Computed values

[optB88-vdW//rev-vdW-DF2] *SiCl2F2 → *SiClF2 + *Cl on Mo3Si(110) (Si-terminated) (remark: the same calculation in rev-vdW-DF2 missed its lab check; DFT didn't follow the whole path): barrier height from the adsorbed reactant to the transition state = 0.36 eV, transition-state level on the energy profile, with the gas-phase reactant as zero = -0.08 eV
[r2SCAN+rVV10//rev-vdW-DF2] formation of ScBr2* and CH3CH(CH2)CH3* from Sc(CH3CH(CH2)CH3)Br2* on Al3Sc(111) terminated by both Al and Sc atoms (remark: the same calculation in rev-vdW-DF2 missed its lab check): barrier height from the adsorbed reactant to the transition state = 0.38 eV
[optB88-vdW//rev-vdW-DF2] reaction Ru(Cp)* → Ru(cyclo[CCHCHCHCH])* + H* on Ru(0001) (remark: the same calculation in rev-vdW-DF2 missed its lab check): barrier height from the adsorbed reactant to the transition state = 1.08 eV
[rev-vdW-DF2] H loss from CH3CC* to give CH2CC* and H* on Si-terminated C49-TiSi2(021) (a axis shortest, b axis longest) (remark: this method missed its lab check): barrier height from the adsorbed reactant to the transition state = 1.09 eV
[rev-vdW-DF2] elementary step Mo(C6H6)* + * → Mo* + C6H6* on Mo(110) (remark: this method missed its lab check): barrier height from the adsorbed reactant to the transition state = 0.38 eV
[optB88-vdW//rev-vdW-DF2] θ-CuAl2(001), Al-terminated: cyclo[CCHCHCHCH]* → cyclo[CCCHCHCH]* + H* (remark: the same calculation in rev-vdW-DF2 missed its lab check; the surface itself rearranges): barrier height from the adsorbed reactant to the transition state = 1.24 eV
[r2SCAN+rVV10//rev-vdW-DF2] CHC* → C2* + H* on Ni(111) (remark: the same calculation in rev-vdW-DF2 missed its lab check): barrier height from the adsorbed reactant to the transition state = 1.28 eV
[rev-vdW-DF2] Ir(CH2CHCH2)3* → Ir(CH2CHCH2)2(CH2CCH2)* + H* on Ir(111) (remark: this method missed its lab check): barrier height from the adsorbed reactant to the transition state = 0.36 eV, transition-state level on the energy profile, with the gas-phase reactant as zero = -1.00 eV